Calculations on Mo3W13 (space group Amm2, No. 38) with r²SCAN yield an average partial charge on tungsten by Bader partitioning of -0.03 e and an average partial charge on molybdenum by Bader partitioning of 0.13 e.

Calculations on FeGe2 (space group I4/mcm) with r²SCAN yield a Fermi-level density of states of 0.15 per eV per atom.